First-principles data

Li2CdGeSe2Te2 (space group Fmm2) (-1% biaxial strain in the (010) plane) was studied in DFT-PBEsol (remark: without LO-TO splitting), where its highest zone-center phonon equals 398 cm⁻¹. Within MACE-MPA-0 (machine-learned potential), SnSi$_6$C (space group P$\bar{4}$2m) (remark: without LO-TO splitting) is found to have a highest zone-center phonon of 464 cm⁻¹. TiSnPtS$_6$ (space group R3) (under biaxial strain of +2.4% in the (0001) plane) was studied in rVV10 (remark: doubtful: the cells may differ in a second way, such as a distortion that only some of them made, so their differences needn't come from the stated change; without LO-TO splitting), where its highest zone-center phonon equals 309 cm⁻¹. Within DFT-PBEsol, OsGaAl (space group I4mm) (remark: without LO-TO splitting) is found to have a highest zone-center phonon of 380 cm⁻¹. Within DFT-HSE06, ScGaAl$_2$N$_4$ (space group Cmmm) (remark: without LO-TO splitting) is found to have a highest zone-center phonon of 772 cm⁻¹. Sr$_2$IrH$_5$ (space group I4mm) (+3.6% uniaxial deformation along [001], cell otherwise fixed) was studied in DFT (LDA) (remark: without LO-TO splitting), where its highest zone-center phonon equals 1976 cm⁻¹. Within DFT-r2SCAN, PbCd2SeTe2 (space group Cm) (remark: without LO-TO splitting) is found to have a highest zone-center phonon of 180 cm⁻¹. Within DFT-r2SCAN, TaZnBi (space group I4/mmm) (remark: without LO-TO splitting) is found to have a highest zone-center phonon of 181 cm⁻¹. CaAg$_2$P (space group Cm) was studied in HISS (remark: without LO-TO splitting), where its highest zone-center phonon equals 335 cm⁻¹. Within DFT-PBEsol, ScIn$_2$AlN$_4$ (space group R$\bar{3}$m) (at 4 GPa) (remark: without LO-TO splitting) is found to have a highest zone-center phonon of 649 cm⁻¹. Within DFT-PBEsol, Ru$_3$Al$_5$ (space group P4mm) (remark: without LO-TO splitting) is found to have a highest zone-center phonon of 347 cm⁻¹. Ga3Al3TeSe2S3 (space group P31m) (+2% biaxial strain in the (0001) plane, other dimensions held) was studied in PET-OMat-S+D3(BJ) (machine-learned potential) (remark: without LO-TO splitting), where its highest zone-center phonon equals 404 cm⁻¹. Mo$_3$Ag (space group P2/m) was studied in PET-OMat-S (machine-learned potential) (remark: without LO-TO splitting), where its highest zone-center phonon equals 229 cm⁻¹. NaPbCl3 (space group Pm) was studied in DFT-r2SCAN (remark: without LO-TO splitting), where its highest zone-center phonon equals 216 cm⁻¹. Within DFT-PBEsol, LuNaSSe (space group R$\bar{3}$m) (remark: without LO-TO splitting) is found to have a highest zone-center phonon of 277 cm⁻¹. Within PET-MAD-S 1.6 (machine-learned potential), SrMgAl$_3$ (space group I$\bar{4}$m2) (remark: without LO-TO splitting) is found to have a highest zone-center phonon of 338 cm⁻¹.